Relaxed structures from a DFT study of these cases:
- tricarbonyl(cycloheptatriene)molybdenum adsorbed on a full inhibitor layer of pyridine (bound by pyridine → C5H4N* + ½ H2; 4.5 per nm²) on bare TiN(100)
- the reaction Mo(cht)(CO)3 → C10H7MoO3* + H* (by C-H scission, on the surface's metal atoms; Mo(cht)(CO)3 = tricarbonyl(cycloheptatriene)molybdenum) at a full inhibitor layer of pyridine (bound by pyridine → C5H4N* + ½ H2; 4.5 per nm²) on bare TiN(100)
- the reaction [C5H4N]* + Mo(cht)(CO)3 → [C5H4N]Mo(cht)(CO)2* + CO (Mo(cht)(CO)3 = tricarbonyl(cycloheptatriene)molybdenum) at a full inhibitor layer of pyridine (bound by pyridine → C5H4N* + ½ H2; 4.5 per nm²) on bare TiN(100)
- the reaction Mo(cht)(CO)3 → Mo(cht)(CO)2* + CO* (Mo(cht)(CO)3 = tricarbonyl(cycloheptatriene)molybdenum) at a full inhibitor layer of pyridine (bound by pyridine → C5H4N* + ½ H2; 4.5 per nm²) on bare TiN(100)
- tricarbonyl(cycloheptatriene)molybdenum adsorbed on a full inhibitor layer of pyridine (bound by pyridine → C5H4N* + ½ H2; 4.5 per nm²), less one molecule per cell, on bare TiN(100)
- the reaction Mo(cht)(CO)3 → Mo(cht)(CO)2* + CO* (and then CO leaves to the gas; Mo(cht)(CO)3 = tricarbonyl(cycloheptatriene)molybdenum) at a full inhibitor layer of pyridine (bound by pyridine → C5H4N* + ½ H2; 4.5 per nm²), less one molecule per cell, on bare TiN(100)
- the reaction Mo(cht)(CO)3 → C10H7MoO3* + H* (by C-H scission, on the surface's metal atoms; Mo(cht)(CO)3 = tricarbonyl(cycloheptatriene)molybdenum) at a full inhibitor layer of pyridine (bound by pyridine → C5H4N* + ½ H2; 4.5 per nm²), less one molecule per cell, on bare TiN(100)
- the reaction [C5H4N]* + Mo(cht)(CO)3 → [C5H4N]Mo(cht)(CO)2* + CO (Mo(cht)(CO)3 = tricarbonyl(cycloheptatriene)molybdenum) at a full inhibitor layer of pyridine (bound by pyridine → C5H4N* + ½ H2; 4.5 per nm²), less one molecule per cell, on bare TiN(100)

They can include metastable forms and reference structures, such as a clean host or a free molecule. Learned potentials proposed many of the starting structures, and made any amorphous part.

A slab (C45H36MoN87O3Ti80, net moment 0.9 μB), relaxed in r2SCAN+rVV10 with the first 80 atoms held:
252
Lattice="13.3585 0 0 0 13.3585 0 0 0 30" pbc="T T F"
N 0 0 6
N 6.679 0 6
Ti 4.676 0.668 6
Ti 11.355 0.668 6
N 2.672 1.336 6
N 9.351 1.336 6
Ti 0.668 2.004 6
Ti 7.347 2.004 6
N 5.343 2.672 6
N 12.023 2.672 6
Ti 3.34 3.34 6
Ti 10.019 3.34 6
N 1.336 4.008 6
N 8.015 4.008 6
Ti 6.011 4.676 6
Ti 12.691 4.676 6
N 4.008 5.343 6
N 10.687 5.343 6
Ti 2.004 6.011 6
Ti 8.683 6.011 6
N 0 6.679 6
N 6.679 6.679 6
Ti 4.676 7.347 6
Ti 11.355 7.347 6
N 2.672 8.015 6
N 9.351 8.015 6
Ti 0.668 8.683 6
Ti 7.347 8.683 6
N 5.343 9.351 6
N 12.023 9.351 6
Ti 3.34 10.019 6
Ti 10.019 10.019 6
N 1.336 10.687 6
N 8.015 10.687 6
Ti 6.011 11.355 6
Ti 12.691 11.355 6
N 4.008 12.023 6
N 10.687 12.023 6
Ti 2.004 12.691 6
Ti 8.683 12.691 6
Ti 0 0 8.112
Ti 6.679 0 8.112
N 4.676 0.668 8.112
N 11.355 0.668 8.112
Ti 2.672 1.336 8.112
Ti 9.351 1.336 8.112
N 0.668 2.004 8.112
N 7.347 2.004 8.112
Ti 5.343 2.672 8.112
Ti 12.023 2.672 8.112
N 3.34 3.34 8.112
N 10.019 3.34 8.112
Ti 1.336 4.008 8.112
Ti 8.015 4.008 8.112
N 6.011 4.676 8.112
N 12.691 4.676 8.112
Ti 4.008 5.343 8.112
Ti 10.687 5.343 8.112
N 2.004 6.011 8.112
N 8.683 6.011 8.112
Ti 0 6.679 8.112
Ti 6.679 6.679 8.112
N 4.676 7.347 8.112
N 11.355 7.347 8.112
Ti 2.672 8.015 8.112
Ti 9.351 8.015 8.112
N 0.668 8.683 8.112
N 7.347 8.683 8.112
Ti 5.343 9.351 8.112
Ti 12.023 9.351 8.112
N 3.34 10.019 8.112
N 10.019 10.019 8.112
Ti 1.336 10.687 8.112
Ti 8.015 10.687 8.112
N 6.011 11.355 8.112
N 12.691 11.355 8.112
Ti 4.008 12.023 8.112
Ti 10.687 12.023 8.112
N 2.004 12.691 8.112
N 8.683 12.691 8.112
Ti 4.685 0.662 10.227
Ti 11.37 0.669 10.224
N 9.352 1.336 10.247
Ti 0.66 1.989 10.247
Ti 7.333 2.01 10.219
N 12.026 2.677 10.243
Ti 3.326 3.301 10.25
Ti 10.021 3.352 10.23
N 8.022 4.018 10.241
Ti 6.028 4.668 10.227
Ti 12.714 4.67 10.225
N 10.685 5.351 10.244
Ti 1.976 6.005 10.226
Ti 8.654 6.041 10.22
N 6.668 6.68 10.25
N 13.354 6.681 10.236
Ti 11.356 7.349 10.227
Ti 4.676 7.356 10.247
N 9.348 8.03 10.248
Ti 0.69 8.664 10.22
N 12.019 9.356 10.241
Ti 3.342 10.014 10.247
Ti 9.987 10.045 10.226
Ti 12.686 11.368 10.224
N 10.686 12.032 10.244
Ti 2.006 12.708 10.246
Ti 8.678 12.671 10.237
N 6.687 13.356 10.249
N 2.673 1.326 10.256
N 5.338 2.671 10.25
N 1.336 3.991 10.256
N 4.002 5.331 10.253
N 2.676 8.005 10.258
Ti 7.336 8.688 10.262
N 5.338 9.353 10.283
N 1.34 10.686 10.252
N 8.004 10.682 10.269
Ti 6.021 11.352 10.262
N 4.011 12.018 10.254
N 0 13.355 10.253
N 4.706 0.683 12.206
Ti 9.362 1.355 12.234
N 7.396 2.052 12.243
Ti 4.003 5.314 12.234
Ti 10.689 5.354 12.23
Ti 12.025 9.36 12.221
N 11.339 0.711 12.282
N 0.682 1.955 12.307
N 5.983 4.645 12.292
N 12.674 4.718 12.275
N 2.006 5.952 12.264
N 8.719 6.047 12.26
N 7.306 8.649 12.312
N 0.657 8.705 12.272
N 10.051 10.048 12.282
Ti 1.353 10.679 12.323
N 12.699 11.32 12.266
N 1.972 12.665 12.298
Ti 6.721 0.018 12.412
Ti 5.342 2.654 12.375
Ti 12.003 2.689 12.403
N 3.334 3.326 12.445
N 10.021 3.357 12.41
Ti 1.323 3.986 12.38
Ti 8.026 4.035 12.35
Ti 6.657 6.672 12.419
Ti 13.33 6.707 12.402
N 4.654 7.309 12.402
N 11.351 7.358 12.409
Ti 2.651 7.963 12.373
Ti 9.363 8.028 12.357
Ti 5.296 9.339 12.382
N 3.325 10.017 12.355
N 6.016 11.362 12.431
Ti 4.037 12.037 12.367
Ti 10.673 12.027 12.415
N 8.69 12.701 12.414
Ti 13.332 13.34 12.379
Ti 2.665 1.304 12.45
Ti 7.995 10.666 12.46
C 6.64 0.927 14.415
N 5.853 2.05 14.441
C 12.695 3.075 14.44
N 7.836 4.795 14.419
C 0.691 7.047 14.444
N 2.017 7.398 14.436
N 9.139 8.708 14.417
C 11.412 12.383 14.446
N 3.914 12.769 14.359
N 12.645 12.977 14.441
C 3.171 0.527 14.463
N 0.593 3.633 14.451
C 7.089 5.948 14.457
C 8.356 9.833 14.502
O 1.362 10.66 14.53
O 4.928 9.298 14.623
H 5.529 11.732 15.126
H 10.279 7.255 15.328
H 9.032 3.429 15.394
H 3.83 7.393 15.423
C 4.639 12.271 15.419
H 0.881 0.372 15.499
H 5.029 3.608 15.518
H 2.204 4.329 15.53
C 8.434 4.327 15.518
C 2.766 7.228 15.532
C 9.661 8.132 15.502
C 4.301 9.78 15.519
C 2.016 10.814 15.504
H 8.061 13.135 15.534
C 7.374 0.615 15.565
C 5.683 2.741 15.573
C 1.216 3.881 15.602
C 13.268 13.264 15.585
C 3 1.086 15.749
H 11.1 2.349 15.673
C 12.084 2.81 15.666
C 6.864 6.539 15.702
H 12.397 6.517 15.704
C 0.096 6.758 15.673
H 9.86 11.615 15.693
C 10.828 12.093 15.678
H 6.273 7.448 15.756
C 7.993 10.247 15.788
H 2.396 1.973 15.858
H 7.316 11.086 15.903
C 7.222 1.348 16.736
C 2.227 6.84 16.748
C 4.497 12.812 16.716
C 6.324 2.407 16.754
C 0.654 3.598 16.838
C 8.286 4.927 16.759
C 0.853 6.678 16.836
C 9.417 8.597 16.782
C 12.72 12.987 16.827
C 3.613 0.553 16.854
C 12.735 3.061 16.87
C 7.454 6.034 16.857
C 8.526 9.651 16.926
Mo 3.407 10.753 16.901
C 11.473 12.385 16.875
H 5.271 12.658 17.455
H 7.79 1.092 17.625
H 6.155 3 17.643
H 8.792 4.512 17.622
H 2.877 6.719 17.605
H 9.877 8.113 17.634
H 1.21 3.809 17.743
H 13.264 13.25 17.725
H 3.505 1.021 17.827
H 12.259 2.825 17.816
H 0.385 6.436 17.784
H 7.291 6.525 17.81
H 11.009 12.141 17.826
C 4.97 9.948 17.924
H 8.253 10.009 17.911
H 0.756 10.909 17.87
H 1.598 8.747 18.021
O 5.802 9.248 18.32
C 2.205 9.484 18.53
C 1.651 10.782 18.47
H 1.796 12.887 18.619
C 2.253 11.96 18.947
H 3.536 8.052 19.402
C 2.903 8.887 19.733
C 3.242 12.092 19.948
H 3.543 13.11 20.175
H 2.128 8.401 20.35
C 3.725 9.729 20.65
C 3.857 11.086 20.722
H 4.301 9.152 21.368
H 4.54 11.451 21.483

A slab (C44H36MoN87O2Ti80), relaxed in r2SCAN+rVV10 with the first 80 atoms held:
250
Lattice="13.3585 0 0 0 13.3585 0 0 0 30" pbc="T T F"
N 0 0 6
N 6.679 0 6
Ti 4.676 0.668 6
Ti 11.355 0.668 6
N 2.672 1.336 6
N 9.351 1.336 6
Ti 0.668 2.004 6
Ti 7.347 2.004 6
N 5.343 2.672 6
N 12.023 2.672 6
Ti 3.34 3.34 6
Ti 10.019 3.34 6
N 1.336 4.008 6
N 8.015 4.008 6
Ti 6.011 4.676 6
Ti 12.691 4.676 6
N 4.008 5.343 6
N 10.687 5.343 6
Ti 2.004 6.011 6
Ti 8.683 6.011 6
N 0 6.679 6
N 6.679 6.679 6
Ti 4.676 7.347 6
Ti 11.355 7.347 6
N 2.672 8.015 6
N 9.351 8.015 6
Ti 0.668 8.683 6
Ti 7.347 8.683 6
N 5.343 9.351 6
N 12.023 9.351 6
Ti 3.34 10.019 6
Ti 10.019 10.019 6
N 1.336 10.687 6
N 8.015 10.687 6
Ti 6.011 11.355 6
Ti 12.691 11.355 6
N 4.008 12.023 6
N 10.687 12.023 6
Ti 2.004 12.691 6
Ti 8.683 12.691 6
Ti 0 0 8.112
Ti 6.679 0 8.112
N 4.676 0.668 8.112
N 11.355 0.668 8.112
Ti 2.672 1.336 8.112
Ti 9.351 1.336 8.112
N 0.668 2.004 8.112
N 7.347 2.004 8.112
Ti 5.343 2.672 8.112
Ti 12.023 2.672 8.112
N 3.34 3.34 8.112
N 10.019 3.34 8.112
Ti 1.336 4.008 8.112
Ti 8.015 4.008 8.112
N 6.011 4.676 8.112
N 12.691 4.676 8.112
Ti 4.008 5.343 8.112
Ti 10.687 5.343 8.112
N 2.004 6.011 8.112
N 8.683 6.011 8.112
Ti 0 6.679 8.112
Ti 6.679 6.679 8.112
N 4.676 7.347 8.112
N 11.355 7.347 8.112
Ti 2.672 8.015 8.112
Ti 9.351 8.015 8.112
N 0.668 8.683 8.112
N 7.347 8.683 8.112
Ti 5.343 9.351 8.112
Ti 12.023 9.351 8.112
N 3.34 10.019 8.112
N 10.019 10.019 8.112
Ti 1.336 10.687 8.112
Ti 8.015 10.687 8.112
N 6.011 11.355 8.112
N 12.691 11.355 8.112
Ti 4.008 12.023 8.112
Ti 10.687 12.023 8.112
N 2.004 12.691 8.112
N 8.683 12.691 8.112
Ti 4.679 0.66 10.236
Ti 11.372 0.673 10.223
N 9.354 1.337 10.246
Ti 7.332 2.01 10.216
N 12.028 2.676 10.245
Ti 10.022 3.352 10.228
N 8.022 4.019 10.237
Ti 6.027 4.669 10.23
Ti 12.714 4.666 10.221
N 10.685 5.35 10.241
Ti 1.98 6.004 10.229
Ti 8.652 6.041 10.217
N 6.667 6.68 10.249
N 13.353 6.677 10.227
Ti 11.352 7.348 10.225
Ti 4.675 7.352 10.25
N 9.347 8.03 10.245
Ti 0.688 8.659 10.21
N 12.016 9.355 10.236
Ti 3.338 10.011 10.248
Ti 9.985 10.046 10.224
N 1.338 10.687 10.247
Ti 12.681 11.37 10.216
N 10.685 12.033 10.244
Ti 8.682 12.671 10.237
N 6.685 13.357 10.248
N 2.675 1.326 10.265
Ti 0.667 1.989 10.252
N 5.336 2.67 10.26
Ti 3.326 3.299 10.255
N 1.338 3.991 10.256
N 4.002 5.329 10.257
N 2.675 8.003 10.262
Ti 7.34 8.686 10.259
N 5.337 9.352 10.281
N 8.003 10.684 10.267
Ti 6.021 11.354 10.264
N 4.011 12.016 10.261
Ti 2.01 12.71 10.251
N 0.003 13.356 10.25
N 4.705 0.675 12.233
Ti 9.367 1.357 12.233
N 7.399 2.062 12.223
Ti 4.004 5.318 12.24
Ti 10.688 5.357 12.226
N 0.649 8.695 12.247
Ti 12.017 9.355 12.213
N 12.69 11.323 12.243
N 11.339 0.711 12.283
N 0.684 1.956 12.311
Ti 8.03 4.04 12.344
N 5.987 4.645 12.301
N 12.673 4.715 12.273
N 2.007 5.957 12.276
N 8.718 6.05 12.253
N 7.307 8.655 12.314
Ti 5.305 9.335 12.343
N 10.049 10.048 12.283
Ti 1.329 10.663 12.302
N 1.981 12.654 12.331
Ti 6.732 0.02 12.388
Ti 5.345 2.657 12.384
Ti 12.007 2.696 12.409
N 3.336 3.334 12.444
N 10.023 3.36 12.411
Ti 1.329 3.983 12.377
Ti 6.656 6.669 12.419
Ti 13.326 6.7 12.379
N 4.655 7.315 12.417
N 11.348 7.357 12.404
Ti 2.648 7.963 12.379
Ti 9.356 8.031 12.354
N 3.321 10.004 12.374
N 6.018 11.359 12.428
Ti 4.017 12.028 12.374
Ti 10.68 12.027 12.419
N 8.695 12.703 12.407
Ti 13.333 13.351 12.368
Ti 2.679 1.297 12.49
Ti 8 10.67 12.457
C 6.792 0.974 14.373
N 0.615 3.644 14.449
N 7.888 4.826 14.412
C 0.628 7.049 14.423
N 9.132 8.718 14.418
O 0.98 10.472 14.441
N 3.981 12.754 14.395
N 12.665 13.006 14.417
C 3.215 0.588 14.513
N 5.952 2.057 14.456
C 12.716 3.087 14.45
C 7.11 5.958 14.461
N 1.943 7.433 14.478
C 8.373 9.861 14.511
C 11.455 12.367 14.456
O 4.953 9.313 14.831
H 5.827 11.905 14.962
H 9.199 3.541 15.344
H 10.267 7.252 15.312
C 1.767 10.802 15.277
C 4.998 12.5 15.317
H 0.894 0.48 15.406
C 7.666 0.734 15.444
H 8.394 13.292 15.355
H 2.24 4.346 15.506
C 8.562 4.408 15.486
C 9.677 8.146 15.493
C 4.251 10.029 15.46
C 13.319 13.313 15.536
C 5.837 2.741 15.598
H 5.129 3.566 15.599
C 1.252 3.899 15.593
H 12.272 6.499 15.585
C 13.32 6.776 15.62
C 2.615 7.336 15.631
H 3.677 7.544 15.587
H 11.137 2.365 15.708
C 12.119 2.829 15.687
C 6.902 6.548 15.711
C 10.949 12.028 15.71
C 3.093 1.056 15.822
H 6.277 7.433 15.774
C 8.074 10.306 15.805
H 10.001 11.515 15.762
H 7.436 11.173 15.937
H 2.414 1.873 16.032
Mo 3.27 11.469 16.2
C 7.574 1.47 16.618
C 4.958 13.067 16.599
C 6.598 2.454 16.721
C 8.444 5.019 16.725
C 0.7 3.629 16.836
C 7.556 6.08 16.847
C 0.635 6.766 16.832
C 2.005 6.983 16.826
C 9.496 8.637 16.775
C 12.851 12.981 16.797
C 3.871 0.555 16.887
C 12.78 3.091 16.882
C 8.643 9.719 16.931
C 11.639 12.315 16.884
H 5.726 12.85 17.324
H 8.246 1.27 17.449
H 2.251 9.234 17.51
H 6.466 3.038 17.622
H 9.012 4.644 17.568
H 9.982 8.158 17.615
H 1.261 3.853 17.734
H 2.595 6.899 17.73
H 0.071 13.254 17.672
H 12.312 2.862 17.834
H 0.116 6.53 17.755
H 7.41 6.567 17.806
H 4.377 8.2 17.832
H 11.23 12.022 17.847
H 3.738 0.935 17.892
C 3.044 9.859 17.895
H 8.448 10.126 17.919
H 6.385 9.328 18.135
H 1.585 11.329 18.336
C 4.218 9.088 18.448
C 2.647 11.108 18.402
C 5.52 9.82 18.564
C 5.699 10.987 19.201
H 6.719 11.353 19.304
H 3.928 8.719 19.447
C 3.368 11.89 19.392
C 4.671 11.836 19.759
H 2.764 12.651 19.88
H 5.003 12.565 20.494

A slab (C44H36MoN87O2Ti80), relaxed in r2SCAN+rVV10 with the first 80 atoms held:
250
Lattice="13.3585 0 0 0 13.3585 0 0 0 30" pbc="T T F"
N 0 0 6
N 6.679 0 6
Ti 4.676 0.668 6
Ti 11.355 0.668 6
N 2.672 1.336 6
N 9.351 1.336 6
Ti 0.668 2.004 6
Ti 7.347 2.004 6
N 5.343 2.672 6
N 12.023 2.672 6
Ti 3.34 3.34 6
Ti 10.019 3.34 6
N 1.336 4.008 6
N 8.015 4.008 6
Ti 6.011 4.676 6
Ti 12.691 4.676 6
N 4.008 5.343 6
N 10.687 5.343 6
Ti 2.004 6.011 6
Ti 8.683 6.011 6
N 0 6.679 6
N 6.679 6.679 6
Ti 4.676 7.347 6
Ti 11.355 7.347 6
N 2.672 8.015 6
N 9.351 8.015 6
Ti 0.668 8.683 6
Ti 7.347 8.683 6
N 5.343 9.351 6
N 12.023 9.351 6
Ti 3.34 10.019 6
Ti 10.019 10.019 6
N 1.336 10.687 6
N 8.015 10.687 6
Ti 6.011 11.355 6
Ti 12.691 11.355 6
N 4.008 12.023 6
N 10.687 12.023 6
Ti 2.004 12.691 6
Ti 8.683 12.691 6
Ti 0 0 8.112
Ti 6.679 0 8.112
N 4.676 0.668 8.112
N 11.355 0.668 8.112
Ti 2.672 1.336 8.112
Ti 9.351 1.336 8.112
N 0.668 2.004 8.112
N 7.347 2.004 8.112
Ti 5.343 2.672 8.112
Ti 12.023 2.672 8.112
N 3.34 3.34 8.112
N 10.019 3.34 8.112
Ti 1.336 4.008 8.112
Ti 8.015 4.008 8.112
N 6.011 4.676 8.112
N 12.691 4.676 8.112
Ti 4.008 5.343 8.112
Ti 10.687 5.343 8.112
N 2.004 6.011 8.112
N 8.683 6.011 8.112
Ti 0 6.679 8.112
Ti 6.679 6.679 8.112
N 4.676 7.347 8.112
N 11.355 7.347 8.112
Ti 2.672 8.015 8.112
Ti 9.351 8.015 8.112
N 0.668 8.683 8.112
N 7.347 8.683 8.112
Ti 5.343 9.351 8.112
Ti 12.023 9.351 8.112
N 3.34 10.019 8.112
N 10.019 10.019 8.112
Ti 1.336 10.687 8.112
Ti 8.015 10.687 8.112
N 6.011 11.355 8.112
N 12.691 11.355 8.112
Ti 4.008 12.023 8.112
Ti 10.687 12.023 8.112
N 2.004 12.691 8.112
N 8.683 12.691 8.112
Ti 4.678 0.657 10.234
Ti 11.37 0.676 10.216
N 9.347 1.337 10.248
Ti 0.667 1.995 10.25
Ti 7.327 2.003 10.226
N 5.336 2.668 10.245
N 12.028 2.682 10.241
Ti 10.021 3.352 10.229
N 8.022 4.013 10.241
Ti 6.032 4.668 10.223
Ti 12.717 4.673 10.232
Ti 1.974 6.008 10.232
Ti 8.659 6.036 10.223
N 6.673 6.676 10.242
Ti 4.679 7.337 10.232
Ti 11.365 7.364 10.249
N 2.672 8.008 10.24
N 9.357 8.025 10.25
Ti 0.67 8.669 10.235
Ti 7.36 8.68 10.236
Ti 3.325 10.017 10.232
Ti 10.002 10.036 10.233
Ti 12.681 11.348 10.242
Ti 6.026 11.374 10.243
N 4.008 12.017 10.239
N 10.684 12.031 10.236
Ti 2.002 12.711 10.241
Ti 8.671 12.671 10.235
N 13.355 13.353 10.249
N 6.681 0.002 10.256
N 2.674 1.326 10.264
Ti 3.328 3.302 10.255
N 1.34 3.993 10.259
N 4.002 5.329 10.25
N 10.69 5.355 10.25
N 13.355 6.683 10.251
N 5.343 9.353 10.252
N 12.018 9.355 10.268
N 1.332 10.688 10.258
N 8.008 10.683 10.259
N 4.685 0.661 12.235
N 11.338 0.728 12.244
Ti 9.352 1.353 12.233
Ti 3.998 5.332 12.233
Ti 10.694 5.362 12.235
Ti 5.335 9.336 12.239
N 0.685 1.957 12.303
N 7.387 2.04 12.268
Ti 8.032 4.029 12.346
N 5.982 4.647 12.283
N 12.687 4.72 12.287
N 2.022 5.961 12.273
N 8.718 6.041 12.274
Ti 2.677 8.016 12.337
N 7.307 8.649 12.285
N 0.661 8.706 12.28
Ti 12.015 9.357 12.336
N 10.033 10.045 12.287
Ti 1.348 10.684 12.32
N 12.694 11.338 12.28
Ti 4.017 11.993 12.336
N 1.97 12.669 12.294
Ti 6.691 0.024 12.44
Ti 5.343 2.672 12.355
Ti 12 2.701 12.401
N 3.337 3.324 12.448
N 10.022 3.357 12.415
Ti 1.334 3.964 12.385
Ti 0.016 6.699 12.431
Ti 6.661 6.657 12.411
N 4.671 7.329 12.404
N 11.355 7.348 12.417
Ti 9.348 8.031 12.362
N 3.347 10.008 12.384
Ti 7.991 10.675 12.442
N 6.013 11.345 12.42
Ti 10.652 12.037 12.379
N 8.674 12.705 12.412
Ti 13.328 13.354 12.365
Ti 2.697 1.28 12.473
N 5.737 2.095 14.414
C 12.698 3.089 14.446
N 7.782 4.736 14.416
N 2.126 7.578 14.38
N 9.036 8.683 14.429
N 3.747 12.533 14.381
C 11.272 12.547 14.361
N 12.553 13.073 14.385
C 3.166 0.406 14.527
C 6.438 0.915 14.475
N 0.628 3.573 14.458
C 7.043 5.896 14.459
C 0.87 7.026 14.467
C 8.277 9.827 14.482
O 11.969 9.468 14.639
O 1.39 10.706 14.619
H 3.949 8.026 15.232
H 4.569 10.821 15.182
H 8.87 3.285 15.393
H 4.908 3.732 15.357
H 10.046 7.169 15.398
C 2.969 7.593 15.417
C 4.117 11.78 15.421
H 0.784 0.395 15.498
C 5.464 2.809 15.509
H 2.304 4.104 15.531
C 8.289 4.193 15.526
C 9.435 8.058 15.538
H 9.572 12.024 15.535
C 13.138 13.35 15.539
C 1.283 3.738 15.607
C 10.579 12.42 15.559
C 6.923 0.536 15.731
H 11.045 2.524 15.686
C 12.067 2.89 15.677
C 6.743 6.416 15.72
C 0.466 6.584 15.73
C 12.282 9.934 15.678
C 7.82 10.226 15.745
C 0.862 10.821 15.667
C 3.013 0.852 15.846
H 12.829 6.164 15.846
H 6.154 7.326 15.786
H 7.145 11.073 15.812
H 7.531 13.001 15.807
H 2.589 1.832 16.02
C 2.635 7.059 16.648
C 3.944 12.186 16.729
C 5.881 2.425 16.77
C 0.71 3.481 16.845
C 8.067 4.727 16.785
C 1.344 6.57 16.807
C 9.082 8.489 16.805
C 11.169 12.742 16.784
C 12.504 13.189 16.781
C 3.383 0.082 16.94
C 6.648 1.273 16.877
C 12.739 3.085 16.879
C 7.247 5.843 16.883
C 8.226 9.578 16.907
Mo 13.022 10.826 17.186
H 3.359 7.046 17.454
H 4.262 11.549 17.545
H 5.637 3.036 17.63
H 12.976 0.262 17.65
H 1.293 3.619 17.747
H 8.496 4.25 17.657
H 9.418 7.936 17.672
H 10.596 12.715 17.703
H 7.025 0.95 17.843
H 12.242 2.905 17.828
H 1.035 6.158 17.762
H 1.834 8.982 17.762
H 3.252 0.464 17.948
H 7.025 6.279 17.853
H 13.033 7.96 17.922
H 7.876 9.915 17.879
C 1.088 9.542 18.308
C 13.182 8.915 18.408
H 11.091 8.986 18.774
C 12.013 9.543 18.89
H 2.681 10.707 19.108
C 11.866 10.865 19.346
C 1.646 10.48 19.364
H 10.848 11.188 19.527
C 0.88 11.764 19.453
C 12.878 11.857 19.545
H 1.446 12.685 19.536
H 12.478 12.854 19.714
H 1.666 9.978 20.342
